DFT results

formula  theory  remark  result
junction between Hg0.1875Mg0.8125Se0.5625Te0.4375 and Hg0.625Mg0.375Se0.5Te0.5, (110) orientation, at the in-plane lattice constant of Zn0.75Mg0.25Te  HSE06+SOC  -  electron barrier from Hg0.1875Mg0.8125Se0.5625Te0.4375 into Hg0.625Mg0.375Se0.5Te0.5 -0.735 eV; hole barrier from Hg0.1875Mg0.8125Se0.5625Te0.4375 into Hg0.625Mg0.375Se0.5Te0.5 -0.601 eV; calculated bandgap of Hg0.1875Mg0.8125Se0.5625Te0.4375 2.060 eV; calculated bandgap of Hg0.625Mg0.375Se0.5Te0.5 0.723 eV
junction between CaHf0.5Ti0.5O3 and YAl0.5Lu0.5O3, (001) orientation, at the in-plane lattice constant of SrTiO3  a dielectric-dependent hybrid+SOC  this method failed a lab check: barrier for electrons  electron barrier from CaHf0.5Ti0.5O3 into YAl0.5Lu0.5O3 2.674 eV
junction between AlP and Al0.625Ga0.375As0.5P0.5, (001) orientation, at the in-plane lattice constant of AlP  HSE06+SOC  -  electron barrier from AlP into Al0.625Ga0.375As0.5P0.5 0.257 eV; hole barrier from AlP into Al0.625Ga0.375As0.5P0.5 -0.614 eV; calculated bandgap of AlP 2.250 eV; calculated bandgap of Al0.625Ga0.375As0.5P0.5 1.893 eV
CdS0.5625Se0.4375/Hg0.6875Mg0.3125S0.25Se0.75 on InP(001)  HSE06+SOC  -  electron barrier from CdS0.5625Se0.4375 into Hg0.6875Mg0.3125S0.25Se0.75 -0.537 eV; hole barrier from CdS0.5625Se0.4375 into Hg0.6875Mg0.3125S0.25Se0.75 -0.354 eV; calculated bandgap of CdS0.5625Se0.4375 1.697 eV; calculated bandgap of Hg0.6875Mg0.3125S0.25Se0.75 0.805 eV
junction between In0.0625Ga0.9375As0.8125Sb0.1875 and In0.75Ga0.25As, (001) orientation, at the in-plane lattice constant of InP  HSE06+SOC  -  electron barrier from In0.0625Ga0.9375As0.8125Sb0.1875 into In0.75Ga0.25As -0.302 eV; hole barrier from In0.0625Ga0.9375As0.8125Sb0.1875 into In0.75Ga0.25As 0.185 eV; calculated bandgap of In0.0625Ga0.9375As0.8125Sb0.1875 0.565 eV; calculated bandgap of In0.75Ga0.25As 0.448 eV
junction between Hg0.0625Zn0.9375Se0.8125Te0.1875 and Zn0.25Cd0.75S0.25Se0.75, (110) orientation, at the in-plane lattice constant of InP  HSE06+SOC  -  electron barrier from Hg0.0625Zn0.9375Se0.8125Te0.1875 into Zn0.25Cd0.75S0.25Se0.75 -0.327 eV; hole barrier from Hg0.0625Zn0.9375Se0.8125Te0.1875 into Zn0.25Cd0.75S0.25Se0.75 0.391 eV; calculated bandgap of Hg0.0625Zn0.9375Se0.8125Te0.1875 1.608 eV; calculated bandgap of Zn0.25Cd0.75S0.25Se0.75 1.673 eV
junction between β-Al1.25In0.5Ga0.25O3 and β-Al0.5Ga1.5O3, (010) orientation, at the in-plane lattice constant of β-Ga2O3  a dielectric-dependent hybrid+SOC  -  electron barrier from β-Al1.25In0.5Ga0.25O3 into β-Al0.5Ga1.5O3 0.063 eV; calculated bandgap of β-Al1.25In0.5Ga0.25O3 5.590 eV; calculated bandgap of β-Al0.5Ga1.5O3 5.440 eV
AlAs0.4375P0.5625/In0.375Ga0.625P on GaAs(001)  HSE06+SOC  -  electron barrier from AlAs0.4375P0.5625 into In0.375Ga0.625P 0.352 eV; hole barrier from AlAs0.4375P0.5625 into In0.375Ga0.625P -0.303 eV; calculated bandgap of AlAs0.4375P0.5625 1.902 eV; calculated bandgap of In0.375Ga0.625P 1.951 eV
junction between GaAs and In0.125Al0.875P0.875Sb0.125, (001) orientation, at the in-plane lattice constant of GaAs  HSE06+SOC  -  electron barrier from GaAs into In0.125Al0.875P0.875Sb0.125 -0.103 eV; hole barrier from GaAs into In0.125Al0.875P0.875Sb0.125 0.536 eV; calculated bandgap of GaAs 1.304 eV; calculated bandgap of In0.125Al0.875P0.875Sb0.125 1.737 eV
GaAs0.75P0.25/In0.0625Al0.9375As0.625P0.375 on GaAs(001)  HSE06+SOC  -  electron barrier from GaAs0.75P0.25 into In0.0625Al0.9375As0.625P0.375 -0.129 eV; hole barrier from GaAs0.75P0.25 into In0.0625Al0.9375As0.625P0.375 0.603 eV; calculated bandgap of GaAs0.75P0.25 1.506 eV; calculated bandgap of In0.0625Al0.9375As0.625P0.375 1.980 eV
junction between In0.1875Al0.8125Sb and InAs, (001) orientation, at the in-plane lattice constant of InAs  HSE06+SOC  -  electron barrier from In0.1875Al0.8125Sb into InAs -1.347 eV; hole barrier from In0.1875Al0.8125Sb into InAs 0.376 eV; calculated bandgap of In0.1875Al0.8125Sb 1.271 eV; calculated bandgap of InAs 0.300 eV
Ge/In0.1875Al0.25Ga0.5625As on Ge(110)  HSE06+SOC  this method failed a lab check: barrier for electrons  electron barrier from Ge into In0.1875Al0.25Ga0.5625As 0.086 eV